Computed values

When dissociative attachment (e + MoH → Mo⁻ + H, gas phase) is calculated with B2GP-PLYP-D3(BJ)//ωB97X-D3(BJ) (remark: not checked against measurements), the thermochemical threshold energy at 0 K is 1.75 eV.
We ran r2SCAN on the cubic gold (100) surface [Fm$\bar{3}$m] (slab thickness 16.5 Å, 1×1 surface unit cell, geometry optimized, interplanar distance at the cut 2.06 Å, uppermost Au atom) and found that its outward displacement from the bulk site is -0.04 Å, its lateral displacement from the bulk site is 0.00 Å, its Bader charge is -0.04 e and its shortest Au-Au distance is 2.894 Å.
When a single nickel atom adsorbed on a suspended GaS monolayer is calculated with dielectric-dependent range-separated hybrid r2SCAN (remark: the same atoms are lower as another defect; an unsure charge correction; such values missed their lab check), the transition level above valence band (-1/-2) is 4.06 eV, the transition level below conduction band (-1/-2) is 0.23 eV and the transition level relative to the vacuum level (-1/-2) is -3.27 eV.
We ran LAK on r2SCAN geometries on a Ga atom (neighbours O at 1.81, 1.82, 1.83 and 1.88 Å; nearest metal Ga at 2.97 Å; 2.27 Å from the defect) at an O vacancy holding one H (charge 0; as H on metal; the missing O was bonded to 3 Ga; nearest metals Ga at 1.8 Å, Ga at 1.9 Å, Ga at 2.3 Å, Ga at 2.9 Å and Ga at 3.3 Å) in amorphous gallium-zinc oxide (5:1 Ga:Zn) (remark: not checked against measurements; a learned potential made the glass; the isotropic part lacks core polarization; this form is never the stable one in HSE06) and found that its isotropic ⁶⁹Ga hyperfine coupling is 111 MHz, its principal ⁶⁹Ga hyperfine value (smallest in size) is 107 MHz, its principal ⁶⁹Ga hyperfine value (middle in size) is 107 MHz and its principal ⁶⁹Ga hyperfine value (largest in size) is 119 MHz.
When a regular Si-Si bond with added NH near the interface of nitrided SiO2 on Si(001) (1.2 Å into the Si from interface 1) is calculated with HISS (remark: one site in one model; a metastable level in HSE06; a lower structure may be missing; the same calculation in HSE06 missed its lab check), the transition level above valence band of Si (-1/-2) is 1.31 eV.
We ran B2GP-PLYP-D3(BJ)//ωB97X-D3(BJ) on the dissociation of MoClI into MoI and Cl in the gas phase (remark: not checked against measurements) and found that its bond dissociation energy at 0 K is 3.86 eV.
When the gas-phase reaction InF3 + H2S → InF2(SH) + HF is calculated with transition-state theory on r2SCAN-D4//PBE0-D3(BJ) (remark: not checked against measurements; the saddle lies below the separated products; the reactants first form a complex; the barrier from the reactants' complex may be much higher; at the collision or kT/h limit), the log10 of the rate per molecule in s⁻¹ under 100 Pa of the co-reactant (400 °C) is 6.8.
We ran rev-vdW-DF2//r2SCAN+rVV10 on the reaction Mo(PhEt)2 → Mo(PhEt)* + PhEt* (Mo(PhEt)2 = bis(ethylbenzene)molybdenum) at a full inhibitor layer of acetylacetone (enol) (bound by Hacac → C5H7O2* + ½ H2; 3.4 per nm²), less one molecule per cell, on clean (100)-oriented TiN surface (slab cell with a surface area of 1.78 nm²) (remark: not checked against measurements; from a constrained structure, not a true saddle) and found that its transition-state energy (relative to the separated reactants) is 5.11 eV and its shift of the transition-state energy by the inhibitor (inhibited less uninhibited surface, each at its best site) is 4.90 eV.